We ran HSE06 on a (100) slab of Ca₅Ag (No. 12) (thickness t = 12.1 Å) and found that its work function is 2.90 eV.
When a (101) slab of MgScNi (No. 123) (thickness t = 9.1 Å) is calculated with HSEsol, the work function is 3.60 eV.
When a (100) slab of Ba₃Ge₄ (No. 71) (thickness t = 6.4 Å) is calculated with r2SCAN, the work function is 2.76 eV.
We ran HSE06 on a (101̄1) slab of ScCr₆Ge₆ (No. 191) (thickness t = 3.8 Å) and found that its work function is 4.64 eV.
When a two-dimensional crystal of HfZrTaSe₆ is calculated with BLYP, the work function is 4.75 eV.
We ran r2SCAN on a (101̄0) slab of Sc₄Au₃Sn (No. 166) (thickness t = 4.2 Å) and found that its work function is 3.57 eV.
We ran r2SCAN+rVV10 on a (112̄0) slab of CoPt (No. 160) (thickness t = 6.7 Å) and found that its work function is 4.88 eV.
We ran HSE06 on a (101)-oriented film of Mg₃Zr₄ (~9 Å thick ({771} of the parent cubic lattice), outermost Mg replaced by Li) and found that its work function is 3.28 eV.